Simulation summary

We ran transition-state theory on rev-vdW-DF2//r²SCAN+rVV10 on the reaction Hf(NMe2)4 → C8H23HfN4* + H* (by C-H scission; Hf(NMe2)4 = tetrakis(dimethylamido)hafnium) at a full inhibitor layer of aniline (bound by aniline → aniline*; 1.8 per nm²), less one molecule per cell, on clean Pt(111) (1.67 nm² cell, gas at 10 Pa) (remark: not checked against measurements; assumes that the H is carried off; with estimated vibrations) and found that its log10 of the net rate per site in s⁻¹ at 150 °C, ignoring competing reactions is 2.0, its log10 of the net rate per site in s⁻¹ at 250 °C, ignoring competing reactions is 3.6 and its log10 of the net rate per site in s⁻¹ at 350 °C, ignoring competing reactions is 2.5.
When gaseous InMe2(StBu)⁻ (doublet, anion of: (tert-butanethiolato)dimethylindium) is calculated with ωB97X-D3(BJ), the zero-point vibrational energy is 5.263 eV.
We ran optB88-vdW//r²SCAN+rVV10 on the reaction Ru(dmbd)(CO)3 → Ru(dmbd)(CO)2* + CO (Ru(dmbd)(CO)3 = tricarbonyl(2,3-dimethylbutadiene)ruthenium) at a full inhibitor layer of trimethoxy(propyl)silane (bound by Si(nPr)(OMe)3 + H* → SiC5H13O2* + CH4O; 2.8 per nm²) on amorphous SiO2 with 4.1 OH per 100 Å² of surface (1.45 nm² cell) (remark: not checked against measurements; from a constrained structure, not a true saddle; one patch of a glass that a learned potential made; the slab has a lower form) and found that its apparent activation energy relative to the separated reactants is 4.12 eV and its reaction barrier from the adsorbed state is 4.90 eV.
When a shorted capacitor of polar (Pca21) Hf0.5Zr0.5O2 (001) between W(110) electrodes (8 cation planes thick, ordered alloy, bcc W strained to fit the film, abrupt single-domain model, polarization counted from cubic fluorite, with Ti in place of all the outermost cations at its top interface, polarized away from the top interface) is calculated with PBEsol on r²SCAN+rVV10 geometries (remark: not checked against measurements), the E_⊥ in the film (normal to the film plane, negative if opposing P) is 0.7 MV/cm.
When the reactant complex of the gas-phase reaction MoOF4 + Si(NH2)(OSiH3)3 → Mo(NHSi(OSiH3)3)(OH)F4 (singlet; second reactant: a molecular model of an amino group on oxide; surface modeled: silicon oxynitride) is calculated with ωB97X-D3(BJ), the entropy relative to the separated reactants at 298 K and 1 bar is -201.1 J/(mol K) and the total Hirshfeld charge of the reactant 1 fragment is -0.12 e.
We ran LAK on r²SCAN geometries on ZnO (P63mc) with Hf on 2.78% of the Zn sites (1.2×10²¹ cm⁻³) (periodic array of neutral dopants, at the undoped r2SCAN lattice, no spin-orbit coupling) (remark: not checked against measurements) and found that its height of the Fermi level above the conduction band bottom is 1.616 eV.
We ran PBEsol (partly with r²SCAN force constants) + T-matrix and Boltzmann transport on H incorporated on the N sublattice (H_{N}) in cubic boron nitride (BN) in F-43m, No. 216 (charge +1, 1 unpaired electron, no free-carrier scattering, 1e20 defects/cm³, 300 K, relaxation-time approximation) (remark: the same calculation in r2SCAN missed its lab check on dopants that give free carriers; the defect's scattering is probably a little low; leaves out scattering by the defect's spin or reorientation; from a small supercell, whose images affect the defect strongly) and found that its phonon frequency at 50% cumulative lattice thermal conductivity is 5.9 THz and its phonon MFP at 50% thermal conductivity accumulation is 310 nm.
We ran r²SCAN on HSE06 geometries on an O vacancy defect next to a Sn vacancy defect (v_{O}–v_{Sn}) in cassiterite (tin dioxide) (charge -1, spin 1/2, about C1 symmetry, nucleus: Sn with 6 O at 1.93 to 2.13 Å, 2.09 Å from the atom with the most spin) (remark: the isotropic part lacks core polarization) and found that its ¹¹⁹Sn isotropic hyperfine parameter is 179 MHz and its A_dip(¹¹⁹Sn) (A∥ = A_iso + 2A_dip) is 6.21 MHz.
We ran r²SCAN+rVV10 on Ti(NMe2)4 adsorbed on hydroxylated anatase TiO2(001), with 4.7 terminal OH per nm² (coverage 0.78 per nm², intact) (remark: not checked against measurements; the real surface's reconstruction is left out; at best metastable, as a reacted form is lower in r2SCAN+rVV10) and found that its E_slab+ads − E_slab − E_ads,free is -1.53 eV.
When wurtzite GaN with Mg on 6.25% of the cation sites and compensating vacancies on 2.08% of the N sites (stress-free, one quasi-random Ga45Mg3N47 cell) is calculated with PBEsol (remark: not checked against measurements), the open-circuit LA velocity along c, v_L^D is 7.79 km/s.
When the surface reaction SiI3(ads) → SiI2(ads) + I(ads) on Co/Si-terminated CoSi(100) initially covered with 7.7 O adatoms per nm² (1.17 nm² cell) is calculated with harmonic transition-state theory on RPBE//rev-vdW-DF2 (remark: the surface itself rearranges; the layer rearranges into a lower form than its reference; the layer rearranges into a higher form than its reference, and a lower one may exist; the layer has a lower arrangement that the search missed; the saddle has no imaginary mode on a rigid slab; may be too fast, as any rise to the separated fragments isn't counted), the base-10 logarithm of the per-site reverse rate constant in s⁻¹ at 300 °C and unit coverages is 12.2.
When gaseous SiF4(NHMe2) (name: (dimethylamine)tetrafluorosilicon) is calculated with PBE0-D3(BJ)//ωB97X-D3(BJ) (remark: not checked against measurements), the vertical ionization energy is 11.45 eV and the adiabatic ionisation potential (AIP) for forming the cation as weakly bound fragments is 8.34 eV.
When an S atom (in COS; bonded to C, and to Si of the surface) of reacted COS (inserted into a surface Si-Si bond) on Si(100)-(2×1), with one H on each dimer atom (coverage 0.85 per nm²) is calculated with PBEsol ΔSCF on r²SCAN+rVV10 geometries (remark: not checked against measurements; other products may be lower), the E_B(S 2p3/2) − E_B(S 2p3/2, S bonded to C in COS gas) is -3.89 eV.
When the formation of the TiCl3⁺/H⁻ ion pair in electron collisions with free TiHCl3 molecules is calculated with CCSD(T)//ωB97X-D3(BJ) (remark: not checked against measurements; some of this molecule's thresholds have a large triples correction), the thermodynamic threshold (T = 0 K) is 10.39 eV.
We ran harmonic transition-state theory on rev-vdW-DF2 on RuO4(a) → RuO3(a) + O(a) on the Ru(0001) facet (remark: this method missed its lab check on barriers; it probably has a faster way to split; the saddle is mainly another motion than the bond's breaking; further bonds break past the saddle) and found that its log10 of the rate constant of the forward reaction in s⁻¹ at 200 °C is 10.3, its log10 of the rate constant of the forward reaction in s⁻¹ at 300 °C is 10.6, its log10 of the rate constant of the forward reaction in s⁻¹ at 400 °C is 10.7, its base-10 logarithm of the per-site reverse rate constant in s⁻¹ at 300 °C and unit coverages is 1.1 and its log10 of the probability of reaction per surface impingement from the gas at 300 °C is 0.0.
We ran DD-PBE0 on HSE06 geometries on F incorporated on the O sublattice next to the H interstitial (F_{O}–H_{i}) in monoclinic HZO (HfZrO4) in Pc, No. 7 (polar orthorhombic phase, Hf and Zr in alternate (001) planes, charge +1, spin 1/2, on the O site with 1 Hf and 2 Zr at a mean 2.11 Å, about C1 symmetry, nucleus: Zr with 6 O at 2.10 to 2.40 Å and 1 F at 2.20 Å, with the most spin) (remark: this charge is never the stable one) and found that its net spin within the atom's Voronoi cell is 0.443 electrons.
We ran r²SCAN+rVV10 on C-doped m-HfO2 (P21/c), 12.5 cat% C (stress-free, one quasi-random Hf28C4O64 cell) and found that its ⟨ε^S⟩, static relative permittivity is 15.9, its lowest principal clamped static permittivity ε^S is 14.0, its ε_2^S (static, ε_1^S ≤ ε_2^S ≤ ε_3^S, principal values) is 16.1 and its largest eigenvalue of the static dielectric tensor at fixed strain is 17.7.
When an As atom (bonded to 3 O) of gaseous triethoxyarsine (As(OEt)3) (isolated molecule) is calculated with r²SCAN ΔSCF on r²SCAN+rVV10 geometries (remark: its lab check passed, but lacked some of these elements), the E_B(As 3d5/2) − E_B(As 3d5/2 of As bonded to 3 H in gas-phase AsH3) is 0.56 eV, the initial-state component of the As 3d5/2 binding energy shift with respect to As coordinated by 3 H atoms in gaseous AsH3 is 1.29 eV and the final-state contribution to the As 3d5/2 core-level shift relative to As bonded to 3 H in gas-phase AsH3 is -0.73 eV.
When wurtzite-type AlN with scandium on 50% of the cation sites, segregated to every second (0001) plane (stress-free, Al24Sc24N48 cell, single domain) is calculated with PBEsol (remark: functionals disagree widely), the piezoelectric strain constant d33 is 32.3 pm/V and the effective piezoelectric coefficient d33,f of a clamped film along c is 12.96 pm/V.
When a surface Mo atom (bonded to 10 Mo, and to C of the adsorbate; level with the adsorbate-free surface's top heavy atom; one of 2 alike) beside intact adsorbed PhSH on clean Mo(110) (coverage 0.89 per nm²) is calculated with PBEsol ΔSCF on r²SCAN+rVV10 geometries (remark: its lab check passed, but had no case like this; at best metastable, as a reacted form is lower), the E_B(Mo 3d5/2) (E_F = 0, calibrated to one experimental line) is 227.70 eV and the ΔBE(Mo 3d5/2) vs. the substrate peak is -0.20 eV.
When a gain peak (mostly the Si-H stretch of SiH3 bonded to Si) in the infrared difference spectrum (after less before, reacting groups only, field normal to the surface, 20 cm-1 line width) of the step Si2H6(g) → Si2H5* + H* (at neighbouring atoms of two dimers in one row (bare Ge and bare Ge)) on clean Ge(001)-2×1 (2.6 nm² cell) is calculated with r²SCAN+rVV10 (remark: not checked against measurements; this method's intensities are noisy on Si and Ge, and weak ones by twofold or more; the product may have lower forms), the height-matched single-line IR intensity gained per simulation cell is 15 km/mol.
We ran HSE06 (relaxed in HSE06) on H at an interstitial site in amorphous In-Ga oxide (In:Ga = 3:1 at. ratio) (mean over samples) (remark: a learned potential made the glass; the activation energy is too high, to judge by measurements) and found that its percolation threshold energy for long-range hopping above the most stable site, charge state +1 is 1.30 eV.
We ran r²SCAN on HSE06 geometries on Ga on Zn's site next to a vacancy of In in InGaZnO4 in P2/m (Ga and Zn ordered in rows, charge -1, spin 1/2, on the In site with 6 O at a mean 2.19 Å, about Cs symmetry, nucleus: Zn with 5 O at 1.96 to 2.22 Å, 2.02 Å from the atom with the most spin) and found that its C_Q(⁶⁷Zn) is -11.0 MHz and its net spin within the atom's Voronoi cell is 0.022 electrons.
When (111)-oriented bixbyite-phase Y2O3 with HF adsorbed on its previously bare surface at an areal density of 3.1 nm⁻² (1.94 nm² cell) is calculated with rev-vdW-DF2//r²SCAN+rVV10, the change in the vacuum level from the unmodified surface, with potentials aligned deep in the slab is -0.76 eV.
When Nb incorporated on the Al sublattice (Nb_{Al}) in sapphire (alumina) (charge -1, 3 unpaired electrons) is calculated with r2SCAN, the on-site force constant of Nb along the softest direction is 24.9 eV/Å², the middle eigenvalue of the on-site force-constant matrix of Nb is 31.3 eV/Å² and the on-site IFC of Nb (stiffest axis) is 31.3 eV/Å².
When the clean NiAl(110) surface after uptake of 8.7 N atoms/nm² (0.92 nm² cell) is calculated with r²SCAN+rVV10 (remark: a rebuilt layer, which a real surface needn't reach; r2SCAN+rVV10's magnetism here may be an artefact; this coverage is unstable against its neighbours, or a lower structure was missed), the average Bader charge, before surface modification, on surface Ni atoms that receive 1 added N is -1.79 e, the mean net atomic charge (Bader) after modification, surface Ni with 1 added N neighbors is -0.69 e, the initial mean bond distance to back-bonded Al neighbours, intact bonds, for surface Ni that takes up 1 added N is 2.458 Å and the final mean length of surviving Ni–Al back bonds at surface Ni coordinated by 1 added N is 2.557 Å.
We ran DD-r²SCAN on Li incorporated on the In sublattice (Li_{In}) in indium phosphide (InP) (in its lowest form at each charge) and found that its V_rel (q = -1, E_F = VBM) is -5.9 Å^3, its defect relaxation volume in charge state -1 at E_F = E_CBM is -19.9 Å^3, its biaxial strain coefficient of the formation energy ((001) plane, tensile strain positive) in charge state -1, Fermi energy at the valence-band maximum is 24 meV/%, its minimum ∂E_form/∂ε over orientations, uniaxial tension along [110] with lateral relaxation, charge state -1, Fermi level at E_v is -4 meV/% and its formation energy change per unit tensile strain under [110] uniaxial stress, highest value over orientations, q = -1, E_F at the valence band maximum is 28 meV/%.
When gaseous Ga(iPrCp) is calculated with PBE0-D3(BJ), the dipole moment is 0.38 D, the HOMO level is -6.61 eV, the calculated frontier orbital energy gap is 6.32 eV, the zero-point vibrational energy is 440.4 kJ mol⁻¹, the S°_298 is 407 J/(mol K) and the harmonic wavenumber of the most intense infrared absorption is 805 cm-1.
When the aqueous cleavage of the B-N bond of B(OH)2-NHB(NH2)2 (a cluster model of boron nitride) by water (3 further explicit waters, in pure water, associative path) is calculated with ωB97M-V/SMD//B3LYP-D4 (remark: this method missed its lab check), the electronic energy of the product complex relative to the isolated reactants is -59.4 kJ mol⁻¹.
We ran ωB97X-D3(BJ) on gaseous MoOCl4⁺ (doublet, cation of: tetrachlorooxomolybdenum) and found that its widest Cl–Mo–O angle is 106 degrees.
When H + Ga(CH3)3 → H2 + Ga(CH2)(CH3)2 (abstraction, gas phase) is calculated with PW6B95-D3(BJ)//ωB97X-D3(BJ), the enthalpy of reaction at 298 K is -17.3 kJ mol⁻¹.
When the H-elimination step cyclo[CH2CH2CH2CHCH]* → cyclo[CH2CH2CHCHCH]* + H* on an IrAl(110) slab with Al/Ir termination is calculated with RPBE//rev-vdW-DF2, the energy barrier for the surface reaction from the adsorbed initial state is 0.89 eV and the E_TS relative to the gas-phase reactant is 0.62 eV.